Simulation summary

formula & theory & remark & common logarithm of the unimolecular rate coefficient in the high-pressure limit (s⁻¹), 200 °C & common logarithm of the unimolecular rate coefficient in the high-pressure limit (s⁻¹), 300 °C & common logarithm of the unimolecular rate coefficient in the high-pressure limit (s⁻¹), 400 °C \\
\hline
gas-phase reaction P(NMe2)3 → PH(NMe2)2 + MeN=CH2 & transition-state theory on PBE0-D3(BJ) & not checked against measurements & -14.6 & -9.6 & -6.1 \\
gas-phase reaction ZnH(NEt2) → ZnH2 + EtN=CHMe & transition-state theory on CCSD(T)//PBE0-D3(BJ) & not checked against measurements & -4.7 & -1.4 & 0.9 \\
gas-phase reaction SiH3(NCO) → SiH2 + HNCO & transition-state theory on ωB97M-V//PBE0-D3(BJ) & not checked against measurements & -23.1 & -16.6 & -12.1 \\
gas-phase reaction SiMe3(OEt) → SiHMe3 + MeCHO & transition-state theory on CCSD(T)//PBE0-D3(BJ) & not checked against measurements & -21.0 & -15.0 & -10.8 \\
gas-phase reaction Zr(MeCp)2Me(OMe) → Zr(MeCp)2HMe + HCHO & transition-state theory on PBE0-D3(BJ) & not checked against measurements; the saddle lies below the separated products & -12.9 & -8.5 & -5.3 \\
gas-phase reaction BCl2(NMe2) → BHCl2 + MeN=CH2 & transition-state theory on CCSD(T)//PBE0-D3(BJ) & not checked against measurements & -17.2 & -11.8 & -8.1 \\
gas-phase reaction Al(nPr)3 → AlH(nPr)2 + propene & transition-state theory on PBE0-D3(BJ) & not checked against measurements; the saddle lies below the separated products & 0.9 & 3.1 & 4.7 \\
the gas-phase reaction ZnH(vinyl) → ZnH2 + C2H2 & transition-state theory on r2SCAN-D4//PBE0-D3(BJ) & not checked against measurements & -10.3 & -6.2 & -3.2 \\
gas-phase reaction Ti(NHEt)(NMe2)3 → TiH(NMe2)3 + HN=CHMe & transition-state theory on ωB97M-V//PBE0-D3(BJ) & not checked against measurements; the saddle lies below the separated products & -7.0 & -3.5 & -1.1 \\
gas-phase reaction W(OMe)5 → WH(OMe)4 + HCHO & transition-state theory on r2SCAN-D4//PBE0-D3(BJ) & not checked against measurements; the saddle lies below the separated products; the functionals disagree widely & -4.3 & -1.3 & 0.8 \\
gas-phase reaction TiCp(OiPr)3 → TiCp(OH)(OiPr)2 + propene & transition-state theory on r2SCAN-D4//PBE0-D3(BJ) & not checked against measurements & -11.8 & -7.4 & -4.3 \\
gas-phase reaction BiH2(NHtBu) → BiH + tBuNH2 & transition-state theory on ωB97M(2)//PBE0-D3(BJ) & not checked against measurements; the products need a change of spin & -2.7 & 0.1 & 2.1 \\